Calculated properties

Task: estimate the r2SCAN-L result for CoVSi (space group No. 166).
Answer: E_form -0.15 eV/atom

Q: What does SevenNet-0 (machine-learned potential) give for CdSn3O4 (space group I4mm) (remark: doubtful: it includes the strain energy of another functional's geometry)?
A: The E_form is -1.20 eV/atom.

Task: estimate the PET-MAD-S 1.6 (machine-learned potential) result for ZrHfBa2Sb4 (space group No. 10).
Answer: E_form -0.98 eV/atom

Task: estimate the RPA@r2SCAN result for Li2IrCd (space group No. 139).
Answer: E_form -0.07 eV/atom